Computed values

With r2SCAN+rVV10//rev-vdW-DF2, we obtain for the loss of one H atom from adsorbed CH3C(O)CHCHCHCH to the Ir(211) surface, leaving CH2C(O)CHCHCHCH* and H* (remark: not checked against measurements) a ΔE_rxn (species adsorbed separately) of -0.83 eV.
Calculations on a Ga substitutional on In in cubic In2O3 (In site with S6 symmetry, neutral charge state) with PBEsol (partly with r2SCAN force constants) + T-matrix and Boltzmann transport (remark: the same calculation in r2SCAN missed its lab check) yield a threshold defect concentration (10% decrease in lattice thermal conductivity κ_lat, 300 K) of 4.5e+20 per cm³.
With rev-vdW-DF2, we obtain for the Mo(100) slab with a single In-for-Mo substitution at 3.0 Å depth a vertical offset of In above the highest atoms of the clean substrate of -3.04 Å, a distance of In from the ideal lattice position of 0.01 Å, a closest indium–molybdenum contact distance of 2.78 Å, a q_Bader(In) of -0.01 e and a max. host atom displacement of 0.12 Å.
With HSE06 on r2SCAN+rVV10 geometries, we obtain for polar orthorhombic (Pca21) ZrO2 with Ce on 6.25% of the cation sites (fully relaxed Zr30Ce2O64 supercell, one special quasi-random structure) (remark: not checked against measurements) a calculated band gap (counting any defect levels) of 3.99 eV.
With scalar-relativistic r2SCAN, we obtain for an isolated pair of neutral Ar and Ru atoms (lowest electronic state found) a HOMO energy at 2 Å of -3.75 eV, a HOMO energy at 2.2 Å of -3.91 eV, a HOMO energy at 2.4 Å of -4.17 eV, a HOMO energy at 2.6 Å of -4.22 eV, a HOMO energy at 2.8 Å of -4.20 eV and a HOMO energy at 3 Å of -4.21 eV.
With harmonic transition-state theory on r2SCAN+rVV10//rev-vdW-DF2, we obtain for the surface reaction SiCl4_ad → SiCl3_ad + Cl_ad on Si-terminated MoSi2(112) (tetragonal phase) in the presence of 12.1 coadsorbed O per nm² (in-plane cell area 1.24 nm²) (remark: the same calculation in rev-vdW-DF2 missed its lab check on clean surfaces' barriers; the layer has a lower arrangement that the search missed; the surface itself rearranges; may include a further rebuilding of the surface) a log₁₀ of the reaction probability per gas-surface collision at 300 °C, without blocking by the layer of -11.4.
With DFT (PBEsol), we obtain for a Sb substitutional on Si neighboring the Si vacancy in 4H-SiC (most stable configuration on the diffusion path) (remark: a rival form or path lies close; not checked against measurements) a relaxation volume in charge state +1 with the Fermi level at the valence band maximum of -1.8 Å3 and a trace of the relaxation volume tensor for q = +1, E_F at the CBM of -1.6 Å3.
Calculations on thermal ALD of Rh on Rh(111) from Rh(hfac)(CO)2, then (CH3)2NNH2 (doses: 10 Pa for 2 s then 100 Pa for 10 s, with 5 s purges, hfac: hexafluoroacetylacetonate) with a mean-field microkinetic model on RPBE//rev-vdW-DF2 (worse than guessing on published processes) (remark: this model missed its lab check; the model has no sink for the precursor's carbon, so any that stays limits growth) yield a lower limit of the ALD temperature window (scanned from 50 to 400 °C) of 275 °C.